First-principles data

α-cristobalite SiO2(101) with 4.9 single silanols per nm², reaction O-Si(nPr)(OMe)2* + H2O → O-Si(OH)(OMe)2* + C3H8 (co-reactant's ligand exchange; following O-H* + Si(nPr)(OMe)3 → O-Si(nPr)(OMe)2* + MeOH; the grafted Si is bonded to one O of the surface), 1.63 nm² cell by RPBE//r2SCAN+rVV10 (remark: r2SCAN+rVV10 missed its lab check on barriers; a higher saddle may lie on the way) => activation energy with respect to the adsorbed reactant 2.34 eV, transition state energy with respect to the isolated reactants 2.10 eV, reverse barrier from the adsorbed products 3.06 eV